Crystal & System & Method & Result \\
\hline
gaseous OsOCl3⁺ & triplet, cation of: trichlorooxoosmium & ωB97X-D3(BJ) & Os-O distance 1.647 Å; Os-Cl distance (center to ligand) 2.161 Å; Cl-Os-Cl angle 105 degrees; Cl-Os-O angle 114 degrees \\
gaseous Os(OH)⁺ & quintet, cation of: hydroxoosmium & ωB97X-D3(BJ) & Os-O distance 1.809 Å \\